Computed values

Q: What does PBE0 give for Al2ScB5N8 (Cm)?
A: The computed energy band gap is 4.44 eV.